First-principles data

Q: What does r²SCAN give for NbTa$_{2}$ScC$_{4}$ [P2/m]?
A: The bulk modulus is 287 GPa.

Q: What does r2SCAN+rVV10 give for Cu$_{3}$FrS$_{2}$ [P$\bar{3}$m1]?
A: The bulk modulus is 21 GPa.

Task: estimate the r²SCAN result for La3Ni3Zn [Cmcm].
Answer: bulk modulus 70 GPa

Q: What does r²SCAN give for Zn$_{2}$Ag$_{3}$Ca$_{2}$ [C2/m]?
A: The bulk modulus is 56 GPa.

Q: What does r²SCAN give for In$_{3}$TiSc$_{12}$ [P4/mmm]?
A: The bulk modulus is 65 GPa.

Task: estimate the r²SCAN result for Co$_{2}$Hf$_{3}$Sc$_{2}$ [C2/m].
Answer: bulk modulus 99 GPa

Task: estimate the r²SCAN result for Zn$_{2}$RuY$_{3}$ [Cmmm].
Answer: bulk modulus 78 GPa

Q: What does r2SCAN+rVV10 give for KC$_{6}$O$_{3}$NH$_{2}$Cl$_{2}$ [P$\bar{1}$]?
A: The bulk modulus is 12 GPa.